Calculated properties

compound  symmetry  system  functional  remark  result
AgBiS2  R-3m  S_i, in the growth regime where the defect forms most readily  r2SCAN with HSE06 band edges  -  defect formation energy at the valence band maximum (q = +2) 1.38 eV; defect formation energy at the valence band maximum (q = +1) 1.20 eV; defect formation energy at the valence band maximum (q = 0) 1.03 eV; defect formation energy at the valence band maximum (q = -2) 3.35 eV
CaAuIn  Pnma  (210) slab, top layer Au, then Ca  r²SCAN  -  workfunction 3.46 eV
ZrSe3  P21/m  -  r2SCAN+rVV10 with HSE06 band edges  -  p-type doping limit above the VBM -0.82 eV; n-type Fermi-level limit below the conduction band edge -0.94 eV
CuAl0.5Ga0.5Se2  I-42d  random alloy  r²SCAN  -  mean nearest-neighbour Al–Se distance 2.41 angstrom; mean nearest-neighbour Ga–Se distance 2.43 angstrom
Sr2ZnP2  Cmc21  interstitial Sr  HSE06  further charges may be stable  (+1/+2) double donor level above the valence band 1.28 eV; (+1/+2) double donor level below the conduction band 0.27 eV; (0/+1) donor level above the valence band 1.33 eV; (0/+1) donor level below the conduction band 0.21 eV
orthorhombic PdSi  -  dilute B_Si  r²SCAN  -  dissolution energy at saturation 1.69 eV; solute-induced volume change -7.1 Å³ per solute atom
C24H28Nd2O26  P-1  (001) slab, top layer O, then H and HO  r2SCAN+rVV10  4f levels left out  calculated energy gap at the surface 2.14 eV
CaCrO4  I41/amd  La_Ca  r2SCAN with HSE06 band edges  further charges may be stable; Its formation energy is below zero at every Fermi level, so either the crystal takes up this defect in bulk, or a competing phase that would limit it isn't listed  zero-phonon line energy E_ZPL for capture of a hole by the defect with charge 0 2.63 eV; relaxation energy E_rel (hole capture, initial charge 0) 0.77 eV; average vibrational quantum for hole capture by a center of charge 0 84 meV; lower limit of the Huang-Rhys parameter for hole capture at q = 0 9.1; classical activation barrier to radiationless hole capture at a centre of charge 0 1.12 eV; emission peak energy for radiative hole capture in charge state 0 1.86 eV
ZnAl2Se4  I-4  Mg_Al, 2b (0 0 0.5), allowed μi giving the lowest defect E_form  r2SCAN with HSE06 band edges  further charges may be stable  formation energy ΔEf with the Fermi level at the center of the bandgap 0.25 eV
niocalite (Ca7NbSi4O17F)  -  Va_O, position 2a, x/a = 0.64, y/b = 0.27, z/c = 0.18  r2SCAN with HSE06 band edges  further charges may be stable  (+1/+2) double donor level above the valence band 3.34 eV; (+1/+2) double donor level below the conduction band 2.24 eV; (0/+1) donor level above the valence band 4.33 eV; (0/+1) donor level below the conduction band 1.26 eV
Tb4Fe3B6  C2/m  (001) surface, ending in half a plane of Fe over 2 Tb  r²SCAN  -  surface energy σ 1.08 J/m2
Ca3Ir(CN)3  P63/m  (11-20) slab, top layer N (out of CN), then Ca (out of CaC), N, C (out of CaC), Ca, C (out of CN) and CaN, from the bulk band edges  r²SCAN  -  electron affinity (EA) 2.42 eV
ZnAl2GeN4  I-42m  C_N, equilibrated with the crystal's decomposition phases  r2SCAN with HSE06 band edges  -  formation energy ΔEf with the Fermi level at the center of the bandgap 3.12 eV
Na2HgO2  I4/mmm  Va_O  HSE06  further charges may be stable  (0/+1) donor level above the valence band 1.19 eV; (0/+1) donor level below the conduction band 1.77 eV
ZnAl2O4 spinel  -  O_i  HSE06  further charges may be stable  (0/+1) donor level above the valence band 0.86 eV; (0/+1) donor level below the conduction band 5.12 eV; (-2/0) transition level above the valence band 4.20 eV; (-2/0) transition level below the conduction band 1.78 eV
Ca3MgPd3  Cmcm  (010) slab, top layer 2 Ca, then Pd and 2 Pd  r²SCAN  -  isotropic surface stress f (tensile positive) 0.9 N/m
ScMn6Sn6  P6/mmm  (10-10) slab, top layer 2 Sn, then 4 Mn and, on the other side, top layer ScMn2Sn2, then 2 Sn  r²SCAN  -  average surface energy of the two slab faces 0.94 J/m2; mean tensile surface stress averaged over in-plane directions 0.7 N/m
C15 HoIr2  -  (111) slab, top layer a half layer of Ir, then Ho  r²SCAN  -  isotropic surface stress f (tensile positive) 3.2 N/m
InSb2Te4  R-3m  (0001) slab, top layer Te, then Sb  r2SCAN+rVV10  -  workfunction 4.66 eV
Zn0.743Pb0.257Se  F-43m  random solid solution  r²SCAN  The cell didn't keep the structure that is given, since its atoms moved up to 1.6 Å from their sites and it was strained by 9%, so its values are those of a distorted form  E_f -0.71 eV/atom
AgInGeTe4  I-4  Ge_In  r2SCAN+rVV10 with HSE06 band edges  -  (0/+1) donor level above the valence band 0.76 eV; (0/+1) donor level below the conduction band 0.58 eV; (-1/0) acceptor level above the valence band 0.84 eV; (-1/0) acceptor level below the conduction band 0.51 eV
Ba3ZnNb2O9  P-3m1  Va_Ba, 2d (1/3, 2/3, z) with z = 0.34  r2SCAN with HSE06 band edges  further charges may be stable  PL band width W(300 K) for electron capture by the +3 state 0.68 eV
wurtzite GaN  P63mc  Fe on Ga's site next to P on N's site  r²SCAN  -  (0/+1) donor level above the valence band 0.75 eV; (-1/0) acceptor level above the valence band 2.28 eV
Al2AsP  P-4m2  (100) surface, ending in AlP over AlAs, from the bulk band edges  r²SCAN  -  electron affinity (EA) 4.09 eV